formula, symmetry, case, method, remark, result
oxygen vacancy in low-density amorphous InGaZnO4 (4.75 g/cm³), -, "168-atom sample no. 1, Fermi level at the conduction band minimum, against ½O2", DFT-HSE06, a learned potential made the glass; not checked against measurements, "E_f + E_m (lowest formation energy, long-range migration barrier), q = +2 4.37 eV"
the reaction SiH3Br* → SiH3* + Br* on Si-terminated TiSi(210) (axes b < c < a), -, -, r2SCAN+rVV10//rev-vdW-DF2, not checked against measurements, ΔE_r (each adsorbed species calculated separately) -0.19 eV
diamond cubic Si, Fd-3m, "interstitial Ca, net spin 0 μB at charge +2 and 1 μB at charge +1", DD-r2SCAN, such values missed their lab check, "vertical emission energy for radiative capture of an electron by the defect in charge state +2 0.29 eV; vertical photoionisation energy for electron release from charge state +1 0.34 eV; E_em^vert (h⁺ capture, initial q = +1) 0.81 eV; vertical hole photoionization energy of the defect in charge state +2 0.86 eV"
MeNH2 adsorbed on amorphous SiO2 with 4.1 OH per nm², -, "coverage 0.69 per nm², intact", r2SCAN+rVV10, "one small patch, and a learned potential made the glass; the surface is metastable, as it has a lower form", "Q_Bader(adsorbate), net 0.12 e; change in vacuum level on adsorption -0.06 eV"
HfF4(100) with one added HfF4 unit, -, "reaction Hf* + 4 F* + 3 Al(CH3)3(g) → HfF(CH3)3(g) + 3 AlF(CH3)2(g) at the added Hf atom (originally bonded to 6 F), 1.52 nm² cell", HSE06-D3(BJ)//r2SCAN+rVV10, r2SCAN+rVV10 missed its lab check on which materials etch, overall energy of reaction per atom etched 2.43 eV
Cu at the (11-23)[1-100] symmetric tilt grain boundary in hcp Ru, -, "substituting for Ru, 1.21 solute atoms per nm²", DFT-r2SCAN, -, "minimum Cu–Ru separation 2.63 angstrom; Bader charge of the Cu solute 0.10 e; GB expansion along the plane normal, referenced to the clean GB -0.01 angstrom"
elemental rhodium (Rh), Fm-3m, "F interstitial migration, under 1 bar of F2, as if the solution stayed dilute and no compound formed", r2SCAN+rVV10 + harmonic transition-state theory on rescaled r2SCAN geometries and vibrations, not checked against measurements, base-10 logarithm of the permeability in atoms per meter per second at 100 °C -29.4; base-10 logarithm of the permeability in atoms per meter per second at 400 °C -8.4; base-10 logarithm of the permeability in atoms per meter per second at 800 °C 1.4
polar o-Hf0.5Zr0.5O2 with 6.25% of the cations replaced by Zn and 3.12% of the O sites left vacant as compensation, -, "stress-free, one quasi-random Hf15Zr15Zn2O62 cell", DFT-HSE06, not checked against measurements, ε_∞ (mean) 4.46
surface reaction between Al(CH3)3Cl* and WCl5* giving Al(CH3)2Cl* and W(CH3)Cl5* on tungsten (110), -, -, r2SCAN+rVV10//rev-vdW-DF2, this method puts whole depositions too far uphill; a bond is so stretched that an adsorbate may be little more than its pieces, ΔE_r (each adsorbed species calculated separately) 3.24 eV
clean Cu(111), -, "C atom (bonded to 3 H and C) of intact adsorbed BuOH, coverage 1.14 per nm²", RPBE ΔSCF on r2SCAN+rVV10 geometries, "its lab check passed, but had no case like this; the hole is probably overscreened in this small cell", carbon 1s electron binding energy below the Fermi level after calibration against a single experimental peak 284.71 eV
crystalline germanium (Fd-3m) with 8.1×10²⁰ cm⁻³ of aluminum impurities occupying 1.85% of the lattice sites, -, "periodic array of neutral dopants, at the undoped r2SCAN lattice, no spin-orbit coupling, conduction band edge taken at L", LAK on r2SCAN geometries, not checked against measurements, "Fermi level penetration into the valence band (rigid bands of the pure host, same hole density) 0.358 eV; rigid-band density of states at the Fermi level of the undoped host at the same hole concentration 3.8e+21 per eV per cm³"
O vacancy near the interface of SiO2 on the polar faces of GaN, -, "4.4 Å into the amorphous SiO2 from interface 1, the Ga face, (0001), of GaN against SiO2, at a site bonded to 2 Si, Fermi level at the VBM of GaN, against O2 molecules", DFT-HSE06, one site in one model; a nearby site is lower; a lower state of another sort isn't counted; not checked against measurements, "formation energy, charge state +1 4.36 eV"
wurtzite AlN with Ca on 25% of the cation sites and Hf on 25% of the cation sites, -, "stress-free, one quasi-random Al24Ca12Hf12N48 cell, uniform polarization reversal through the layered hexagonal structure", DFT (LDA), the same calculation in r2SCAN+rVV10 missed its lab check; real films switch at far lower fields, "E_c (intrinsic, max. path slope, forward) 8.4 MV/cm; backward intrinsic coercive field (maximum-slope estimate from the switching path) 8.4 MV/cm"
oxygen vacancy near the a-Al2O3/a-InGa3Zn2O8 interface, -, "5.1 Å into the amorphous Al2O3 from interface 2, total charge 0, reaction: the O vacancy + H2 → 2 H on its cations", DFT-r2SCAN, one path at one site in one model; not checked against measurements, relative energy of the transition state (zero: separated neutral site and H2 gas molecule) 1.37 eV; ΔE_FS vs. neutral site + H2(g) -0.34 eV
clean Mo(110), -, "C atom (bonded to 3 H and C, and to Mo of the surface) of intact adsorbed acetylacetone (enol), coverage 0.89 per nm²", PBEsol ΔSCF on r2SCAN+rVV10 geometries, not checked against measurements, "core-level C 1s binding-energy shift (relative to C bonded to 3 H and C in gaseous Hacac, 1.49 Å from its heavy neighbour, after adding the adsorbate-free surface's work function) -1.35 eV"
HfZrO4, Pc, "interstitial H next to interstitial O, polar orthorhombic phase, Hf and Zr in alternate (001) planes, charge -1, at a 3-fold site of O, C1 symmetry, local vibrational mode: the 2nd highest of 3 found about its light atoms, a bend or wag of H across its bond to O", PBEsol at r2SCAN's lattice, further local modes may be missing, wave number within the harmonic approximation 1103 cm^-1
gaseous SnMe(vinyl), -, name: methyl(vinyl)tin, ωB97M-V//ωB97X-D3(BJ), -, cation energy change on optimisation from the neutral molecule's geometry -0.37 eV; energy of the optimised anion relative to the vertically formed anion -0.11 eV
anatase TiO2 with 1 B for Ti and 1 interstitial H in 8 formula units, -, "lowest arrangement found, stress-free, space group P1, the ideal anatase cell's axes a ≤ b", r2SCAN+rVV10, not checked against measurements; includes local shifts around the defects, mean Ti polar displacement along the a axis 0.010 angstrom; average Ti polar off-centering along b 0.005 angstrom; avg. Ti polar shift ∥ c 0.040 angstrom
a-Al2O3 (7.2 OH/nm²), -, "MoCl5 adsorbed on a full inhibitor layer of butanoic acid (bound by nPrCOOH + OH* → C4H7O2* + H2O; 4.5 per nm²), 1.11 nm² cell, gas at 10 Pa", transition-state theory on HSE06-D3(BJ)//r2SCAN+rVV10, not checked against measurements; one patch of a glass that a learned potential made; the slab has a lower form; with estimated vibrations, "log10 θ_mol,eq (fractional, non-reactive) at 400 °C -9.2"
amorphous HfO2 with 6.7 OH per nm², -, "reaction O-H* + Hf(NMe2)4 → O-Hf(NMe2)3* + HNMe2 (Hf(NMe2)4 = tetrakis(dimethylamido)hafnium) at a full inhibitor layer of butylamine (bound by BuNH2 + OH* → C4H10N* + H2O; 4.2 per nm²), less one molecule per cell,, 1.19 nm² cell", r2SCAN+rVV10, "not checked against measurements; from a constrained structure, not a true saddle; one patch of a glass that a learned potential made; the top may be a constrained point on the way into the layer", "apparent barrier (transition state vs. separated reactants) -0.42 eV; shift of the transition-state energy by the inhibitor, inhibited less uninhibited surface, each at its best site 1.63 eV"
dissociative attachment process e + NbO(NH2)3 → O⁻ + Nb(NH2)3 in the gas phase, -, -, CCSD(T)//ωB97X-D3(BJ), not checked against measurements; some of this molecule's thresholds have a large triples correction; a structure keeps a stray imaginary mode, thermodynamic threshold (T = 0 K) 6.68 eV
polar o-HfO2 with 6.25% of the cations replaced by Co and 3.12% of the O sites left vacant as compensation, -, "stress-free, one quasi-random Hf30Co2O62 cell, single domain, axis 1 the long one and 3 along the polarization as counted from fluorite", DFT-PBEsol, not checked against measurements, "piezoelectric charge constant d33 -1.5 pm/V; piezoelectric charge constant d31 -3.0 pm/V; piezoelectric charge constant d32 -2.5 pm/V; piezoelectric charge constant d15 -3.0 pm/V; piezoelectric charge constant d24 7.1 pm/V; thin-film piezoelectric coefficient d33,f along c, substrate-clamped -3.17 pm/V"
one Pd atom on free-standing pristine monolayer 1H-MoS2, -, -, r2SCAN+rVV10, this method missed its lab check; the top is a crossing of two electronic states, "energy of the transition state for crossing the sheet, with the free atom as zero 2.97 eV; energy at the through-sheet saddle point with respect to bulk palladium 7.41 eV"
"In-Ga-Zn oxide (amorphous, 2:1:2 metal atomic ratio)", -, "Zn atom (neighbours O at 1.89, 1.91 and 1.98 Å; nearest metal Ga at 2.88 Å; 1.9 Å from the defect) at an O vacancy (charge +1; the missing O was bonded to 1 In, 1 Ga and 1 Zn; nearest metals Ga at 1.7 Å, Zn at 1.9 Å, In at 2.1 Å, Zn at 3.3 Å and In at 3.4 Å)", LAK on r2SCAN geometries, a learned potential made the glass; this form is never the stable one in HSE06, spin-up minus spin-down s-electron count in the atomic PAW sphere 0.022 electrons; n_p↑ − n_p↓ within the atomic PAW sphere 0.040 electrons; on-site d spin population (PAW sphere) 0.016 electrons